Simulation summary

At the r²SCAN level, thorium uranium selenide (ThUSe2) (space group P4/mmm) shows a magnetic moment per atom of 0.00 μB/atom.
At the r²SCAN level, ScPdAu2 (space group I4/mmm) shows a mass density of 13.31 g/cm³, an energy above the lowest-energy combination of other phases of 20 meV atom⁻¹, a cohesion energy of 4.48 eV/atom and a density of states at the Fermi level of 0.44 per eV per atom.
According to r²SCAN, the (0001) surface of In2Hf4N3 (space group R-3m) has a kinetic barrier to dissociative adsorption of H$_2$ gas with the r2SCAN meta-GGA of 0.82 eV, a DFT-r2SCAN transition-state energy for bond cleavage in H$_2$ of 0.82 eV and a H$_2$ dissociated-state energy with the fragments next to each other (r2SCAN meta-GGA) of 0.10 eV.
At the PET-MAD, on a structure that it relaxed and DFT didn't level, the Pa$_2$NiGa$_4$Te$_2$ (0 0 1) surface (space group I4/mmm) shows a MLIP adsorption energy E$_{ads}$ of H at the MLIP-relaxed geometry of -0.20 eV, an energy of adsorption of CO from a machine-learning force field (MLFF) at the MLFF-relaxed geometry of -0.91 eV and a ΔE$_{ads}$(H) − ΔE$_{ads}$(CO) (MLIP energies, MLIP-relaxed geometry) of 0.71 eV.